We ran rev-vdW-DF2 on Mn3Fe4Co in Pmm2 (remark: doubtful) and found that its magnetic moment per atom is 0.05 μB per atom.
We ran SOGGA on the (110) surface of MnNi3Ga in C2/c (7.8 Å film) and found that its magnetic moment per atom is 0.79 μB per atom.